Computed values

With r2SCAN meta-GGA, we obtain for NbMn2Ga5 in P4/mmm a magnetization M of 0.77 μB/atom.